Calculated properties

TaFeCoAl in F-43m
functional: r²SCAN
magnetization M: 0.00 μB/atom

V₂Ni₃ in Cmcm
functional: r²SCAN
magnetization M: 0.00 μB/atom

SrCo₆Ga₁₂ in R3̄m
functional: r²SCAN
magnetization M: 0.00 μB/atom

CaV₄O₈ in C2/m
functional: r²SCAN+U
magnetization M: 0.46 μB/atom

CaMnOSe in Pnma
functional: r²SCAN
magnetization M: 0.00 μB/atom

Rb₃CrBr₆ in R3̄c
functional: r²SCAN+U+rVV10
magnetization M: 0.30 μB/atom

RbPdNp₂Se₄ in Cmcm
functional: r²SCAN+rVV10
magnetization M: 0.90 μB/atom

Ce₂UO₆ in P3̄m1
functional: r²SCAN+U
magnetization M: 0.22 μB/atom

Hf₃Cr₂Ga₆ in Pmmn
functional: r²SCAN
magnetization M: 0.00 μB/atom

V2Co3Ni in Cmmm
functional: r²SCAN
magnetization M: 0.00 μB/atom

SrCuW₂O₈ in P1̄
functional: r²SCAN+U
magnetization M: 0.00 μB/atom

PaP₂S₆ in P4₂/m
functional: r²SCAN+rVV10
magnetization M: 0.11 μB/atom